At the r²SCAN+rVV10 level, cubic Si(100) on hexagonal ZnO(112̄0) shows an ideal work of separation of 1.94 J/m^2, a minimum distance across the interface d_min of 1.71 Å and an interfacial dipole energy of 0.491 eV.
According to r²SCAN with HSE06 band edges, Pt₃Hf deposited on a-HfO₂ (remark: a learned potential made the glass; doubtful) has a p-type Schottky barrier height of 3.36 eV.
At the a dielectric-dependent hybrid + SOC level, the β-(InₓGa₁₋ₓ)₂O₃ (x = 0.125)/β-AlGaO₃ heterojunction, strained to β-Al₀.₂₅Ga₁.₇₅O₃ (2̄01) (remark: this method failed a lab check: barrier for holes) shows a band offset VBM(β-In₀.₂₅Ga₁.₇₅O₃) − VBM(β-AlGaO₃) of 0.354 eV.
At the r²SCAN level, a (1 1 0)-oriented surface of Mg₃PN [Pm3̄m, #221] shows an ionisation energy of 3.18 eV.
According to r²SCAN+rVV10, Ta₆CN₂ [P3̄1c, #163] has a ΔE_f of -0.97 eV atom⁻¹.
According to r²SCAN+rVV10 with HSE06 band edges, zinc-blende ZnTe(110)/tetragonal CuGaTe₂(110) has a band offset VBM(ZnTe) − VBM(CuGaTe₂) of -0.408 eV and a band offset CBM(ZnTe) − CBM(CuGaTe₂) of 0.427 eV.
At the a dielectric-dependent hybrid + SOC level, SrZrO3/AgNbO3 on PrScO3(001) shows a band offset VBM(SrZrO₃) − VBM(AgNbO₃) of -1.35 eV, a calculated band gap of SrZrO₃ of 5.88 eV and a calculated band gap of AgNbO₃ of 2.21 eV.
According to GGA-PBEsol, NaTh₂B₃N₆ [C2/c, #15] has a bulk elastic modulus of 150 GPa.
According to HSE06, Al2Si3C4O [P21] has a calculated energy gap of 3.53 eV.
According to r²SCAN+rVV10, cubic RuAl(100) on tetragonal SnO₂(100), coincidence cell 2 has a minimum distance across the interface d_min of 1.80 Å and an interfacial dipole energy of -1.63 eV.
According to r²SCAN with HSE06 band edges, TiSi₃ deposited on a-Al₂O₃ (remark: a learned potential made the glass; doubtful) has a p-type Schottky barrier height of 4.21 eV.
According to r²SCAN+rVV10 with HSE06 band edges, Ta(110) on CaF2(111) (fluorite structure) has an n-type Schottky barrier height of 3.18 eV.